cubic carbon in Fd-3m, Al(C)–S(C) pair, charge 0, spin 1/2, about Cs symmetry, nucleus: C with 3 C at 1.48 to 1.55 Å and 1 S at 1.71 Å, 1.71 Å from the atom with the most spin, mean of 2 alike
functional: r2SCAN on HSE06 geometries
remark: in a test radical the isotropic part was over 25% off the all-electron value
isotropic ¹³C hyperfine coupling a: 161 MHz
axial ¹³C hyperfine coupling b (A∥ = a + 2b): 19.4 MHz

4H-carborundum in P63mc, Mg(Si)–P(C) pair, 4H polytype, charge +2, spin 3/2, on the quasi-cubic site of C and the quasi-cubic site of Si, about C3v symmetry, nucleus: C with 4 Si at 1.93 to 1.97 Å and 1 Mg at 2.36 Å, 3.15 Å from the atom with the most spin
functional: DD-PBE0 on HSE06 geometries
isotropic ¹³C hyperfine coupling a: 9.18 MHz
axial ¹³C hyperfine coupling b (A∥ = a + 2b): -0.75 MHz
net spin on the atom (in its Voronoi cell): 0.061 electrons